{"formula": "rupture of the Si–N linkage of SiF3–NH2 (a molecular model of silicon nitride) by HF and H3O⁺ acting together in water", "case": "3 further explicit waters, etchant at 1 mol/L, its parts already together, a second alternative to the lowest path found, associative path", "xc": "LC-ωPBE-D3(BJ)/SMD//B3LYP-D4", "remark": "this method missed its lab check; rough, as a constrained structure stands in for a saddle; ωB97M-V's Si-N barriers are far below those from measured etch rates", "Gibbs energy barrier at 25 °C (largest rise from the reactants or any minimum reached first) [kJ/mol]": 80.8}
{"formula": "hydrolytic Si–N scission mediated by aqueous H2SO4 in a Si(NH2)3-N(SiH3)2 cluster representing silicon nitride", "case": "3 further explicit waters, etchant at 1 mol/L, its parts already together, associative path", "xc": "ωB97M-V/C-PCM//B3LYP-D4", "remark": "this method missed its lab check; probably overstates the barrier, as another protonated group would leave first; ωB97M-V's Si-N barriers are far below those from measured etch rates", "Gibbs energy barrier at 25 °C (largest rise from the reactants or any minimum reached first, even off the path) [kJ/mol]": 98.5, "log10 of the Eyring rate per bond in s⁻¹ (25 °C, 1 mol/L of preassociated etchant)": -4.5}
{"formula": "the aqueous cleavage of the Ge-Ge bond of Ge(GeH3)(OH)2-GeH3 (a cluster model of germanium) by water (helped by ethylenediamine)", "case": "3 further explicit waters, etchant at 1 mol/L, associative path", "xc": "LC-ωPBE-D3(BJ)/SMD//B3LYP-D4", "remark": "this method missed its lab check; ωB97M-V's barriers for Ge and SiGe are far above those from measured etch rates", "Gibbs energy barrier at 25 °C (largest rise from the reactants or any minimum reached first) [kJ/mol]": 95.0, "log10 of the Eyring rate per bond in s⁻¹ (25 °C, 1 mol/L of etchant)": -3.9}
{"formula": "aqueous cleavage of the Sn-O bond of Sn(CH3)(OH)2-OSn(OH)2CH3 (a cluster model of a tin-oxo resist) by water (helped by NH3)", "case": "3 further explicit waters, etchant at 1 mol/L, hydrolysis", "xc": "r2SCAN-D4/SMD//B3LYP-D4", "remark": "this method missed its lab check; rough, as its top isn't a saddle; the metal has fewer neighbors than in many solids, so may react far more easily than its film; the metal may hold too few waters; ωB97M-V's barriers on metals are below measured ones; forms with a further bridge, which can be much lower, were left out", "Gibbs energy barrier at 25 °C (largest rise from the reactants or any minimum reached first) [kJ/mol]": 26.0, "log10 of the Eyring rate per bond in s⁻¹ (25 °C, 1 mol/L of etchant)": 8.2}
{"formula": "HCl-mediated Sn–O bond scission in aqueous Sn(CH3)(OH)2-OSn(OH)2CH3 (a molecular model of a tin-oxo photoresist)", "case": "3 further explicit waters, etchant at 1 mol/L, its parts already together, a path on which the metal first binds the new group", "xc": "r2SCAN-D4/SMD//B3LYP-D4", "remark": "this method missed its lab check; the metal has fewer neighbors than in many solids, so may react far more easily than its film; the metal may hold too few waters; ωB97M-V's barriers on metals are below measured ones; forms with a further bridge, which can be much lower, were left out", "Gibbs energy barrier at 25 °C (largest rise from the reactants or any minimum reached first) [kJ/mol]": 26.1, "log10 of the Eyring rate per bond in s⁻¹ (25 °C, 1 mol/L of preassociated etchant)": 8.2}
{"formula": "F⁻-assisted hydrolysis of the Si–Ge bond in SiH2(GeH3)-GeH3 (SiGe cluster model) in aqueous solution", "case": "3 further explicit waters, etchant at 1 mol/L, direct path with no adduct", "xc": "PBE0-D3(BJ)/SMD//B3LYP-D4", "remark": "this method missed its lab check; ωB97M-V's barriers for Ge and SiGe are far above those from measured etch rates", "Gibbs energy barrier at 25 °C (largest rise from the reactants or any minimum reached first) [kJ/mol]": 95.9, "log10 of the Eyring rate per bond in s⁻¹ (25 °C, 1 mol/L of etchant)": -4.0}
{"formula": "H2SO4 attack on a Ge(OH)3-OGe(OH)3 cluster representing GeO2 with Ge–O bond rupture in aqueous medium", "case": "3 further explicit waters, etchant at 1 mol/L, its parts already together, an alternative to the lowest path found, associative path", "xc": "PBE0-D3(BJ)/SMD//B3LYP-D4", "remark": "this method missed its lab check", "Gibbs energy barrier at 25 °C (largest rise from the reactants or any minimum reached first) [kJ/mol]": 36.3}
{"formula": "aqueous cleavage of the Si-O bond of Si(OH)2(O⁻)-OSiH3 (a cluster model of SiO2 in an alkali) by H3PO4", "case": "3 further explicit waters, etchant at 1 mol/L, associative path", "xc": "ωB97M-V/C-PCM//B3LYP-D4", "remark": "this method missed its lab check", "Gibbs energy barrier at 25 °C (largest rise from the reactants or any minimum reached first) [kJ/mol]": 68.6, "log10 of the Eyring rate per bond in s⁻¹ (25 °C, 1 mol/L of etchant)": 0.8}